DFT results

* Mo3GeSi5 (Cm): PBE computed band gap 0.0 eV
* MgCoO2 (Pmmm), +2% biaxial strain in the (100) plane: PET-OMat-S (machine-learned potential) volume 10 Å^3/atom
* HfZrCrN3 (I4mm): r2SCAN magnetic moment per atom 0.5 Bohr magnetons per atom
* CaPbPt6O8 (Pm-3, No. 200): r2SCAN (remark: doubtful: it includes the strain energy of another functional's geometry) enthalpy of formation -1.0 eV atom⁻¹
* Ag3I2Br (P-6m2, No. 187): PET-OMAD-S (machine-learned potential) enthalpy of formation -0.3 eV atom⁻¹
* Cu6FeGeS8 (F-43m, No. 216), at 20 GPa: LDA computed band gap 0.0 eV
* Ga2Al2P3As (Amm2), +3.6% shear strain between [001] and [010]: PBEsol (remark: doubtful) static k value 12
* Zn5SSe3Te (Imm2, No. 44), +3% biaxial strain in the (001) plane: PET-OMAD-S (machine-learned potential) volume 23 Å^3/atom
* InGa3PAs3 (Pmm2, No. 25): PET-OMAD-S+D3(BJ) (machine-learned potential) enthalpy of formation -0.2 eV atom⁻¹
* ZrTi3S8 (C222, No. 21): r2SCAN volume 21 Å^3/atom
* GeS (R3m, No. 160), -4.5% biaxial strain in the (0001) plane, other dimensions held: RPBE (remark: doubtful: it relaxed to a cell whose proportions differ from the given one's by over 8%) minimum optical phonon frequency ω_min at the Γ point (imaginary modes negative) 171.3 cm⁻¹
* Li6F5Br (P2/m, No. 10), at 4 GPa: HSE06@PBE computed minimum direct band gap 4.695 eV
* tetragonal NiZn, +1.5% uniaxial strain along [100]: PBEsol cell parameter along the c axis 3.180 angstrom, mass per unit volume 8.933 g cm⁻³, average nearest-neighbor distance 2.481 angstrom, shortest Ni–X distance (X in the first shell) 2.481 angstrom, first-shell Ni bond distance (max.) 2.709 angstrom, avg. transverse strain ε_T -0.584 %; vs observed: unstrained NiZn (L1_0, P4/mmm): a = 2.73, c = 3.19 Å
* TaNb2C3 (Cm, No. 8): PET-MAD-S 1.6 (machine-learned potential) volume 12 Å^3/atom
* BiSbSe3, sheet: HSE06@PBE (remark: doubtful) ionization potential 5.9 eV
* WMoSe2Te2, sheet: PBEsol+SOC (remark: doubtful: it includes the strain energy of another functional's geometry) enthalpy of formation -0.3 eV atom⁻¹